compound	space group	case	method	remark	CBM depth below vacuum [eV]	lab value
ordered MgS0.5Se0.5(100)	Pmmn, #59	3.8 Å film	TPSS	-	3.16	-
LaAl3O6(001)	C2/c, #15	8.2 Å film	HISS	-	2.02	-
Al2Si2O7(010)	C2/m, #12	8.1 Å film	vdW-DF3-opt2	-	3.30	-
ordered CdS0.8Te0.2(100)	I-4m2, #119	8.5 Å film	TM	-	4.13	-
KGaSe2(001)	C2/c, #15	16.1 Å film	PBEsol	-	2.95	-
AlGeO3	P-31m	(10-10) surface, 4.2 Å film	PBEsol	-	3.79	-
Pt3Se4Te2	Cm, #8	2D slab, 1 layer	r2SCAN+D3(BJ)	doubtful	3.98	-
AlN(110)	P42/mnm, #136	5.6 Å film	r2SCAN	-	3.94	AlN (P63mc): electron affinity = 1.9 eV
BeH2(110)	I-42d, #122	5.6 Å film	PBEsol	-	3.69	-
BaMgS2(010)	Pmmn, #59	12.5 Å film	HSE06	-	2.18	-
Sc2CrF8(110)	C2/m, #12	15.3 Å film	PBEsol+U	-	4.75	-
LiScSi2O6	C2/c	(001) surface, 5.0 Å film	HISS	-	2.31	-
Cs2MoOF5(100)	I4mm, #107	6.4 Å film	HSE06	-	2.41	-
MgTe	-	(010) film, about 14 Å thick, with Se for the outermost Te	r2SCAN	-	3.23	-
Ag2HfCl6	-	2D slab	HSE06	-	3.81	-
TiCl2	R3m, #160	2D slab, 1 layer	HSE06+D3(BJ)	-	3.08	-
In5P3Sb2	C2	(100) surface, 14.5 Å film	r2SCAN+D3(BJ)	-	3.42	-
La2GeI2	-	Br atom occupying an I lattice site in a sheet, 1 in 14	r2SCAN	doubtful: the result may have an error that comes from the set-up or the analysis	4.39	-
Cs4TlCl5(110)	I4, #79	7.6 Å film	LDA	-	1.46	-
ordered ZnS0.4Se0.2Te0.4(010)	Cm, #8	4.0 Å film	HSE06	-	2.80	-
ordered W0.5Mo0.5STe	-	neutral W-site vacancy in a sheet, 36-atom cell	PBEsol	doubtful	4.23	-
ordered PbS0.5Se0.5(010)	Fmmm, #69	15.0 Å film	r2SCAN+rVV10	-	3.56	-
Ag2GeSSe2(100)	Cmc21, #36	18.2 Å film	r2SCAN	-	4.68	-
NaP	P212121	(001) surface, 5.0 Å film	LDA	-	1.76	-